Simulation summary

Q: What does r2SCAN give for ScMgPdSn (space group F-43m)?
A: The calculated band gap with spin-orbit coupling is 0.00 eV.

Task: estimate the r2SCAN result for La$_{14}$Ru$_{3}$Pt$_{6}$ (space group P3m1, No. 156).
Answer: calculated band gap with spin-orbit coupling 0.00 eV

Task: estimate the HSE06 result for AgBiSbS$_{4}$ (space group Imma, No. 74).
Answer: calculated band gap with spin-orbit coupling 0.00 eV

Task: estimate the r²SCAN+rVV10 result for Ni2SbTe (space group P-3m1).
Answer: calculated band gap with spin-orbit coupling 0.00 eV

Q: What does r2SCAN give for Zr$_{5}$Re$_{24}$ (space group I$\bar{4}$3m, No. 217)?
A: The calculated band gap with spin-orbit coupling is 0.00 eV.
Measurements on Zr5Re24 (I-43m) find a band gap of 0 eV (α-Mn type (χ phase), a metal, no gap).

Task: estimate the r2SCAN result for La5Sn3I (space group P63/mcm).
Answer: calculated band gap with spin-orbit coupling 0.00 eV

Q: What does r²SCAN+rVV10 give for MnTe$_{2}$ (space group R$\bar{3}$m, No. 166)?
A: The calculated band gap with spin-orbit coupling is 0.00 eV.

Q: What does HSE06 give for Sn3GeSe4 (space group P2/c)?
A: The calculated band gap with spin-orbit coupling is 0.05 eV.

Q: What does r2SCAN give for YbGa4 (space group I4/mmm)?
A: The calculated band gap with spin-orbit coupling is 0.00 eV.

Q: What does r2SCAN give for TaPd$_{4}$Pt (space group C2/m, No. 12)?
A: The calculated band gap with spin-orbit coupling is 0.00 eV.

Q: What does r2SCAN give for MnAu5Bi (space group P4/mmm)?
A: The calculated band gap with spin-orbit coupling is 0.00 eV.

Task: estimate the r²SCAN+rVV10 result for SrAgBi$_{2}$ (space group I4/mmm, No. 139).
Answer: calculated band gap with spin-orbit coupling 0.00 eV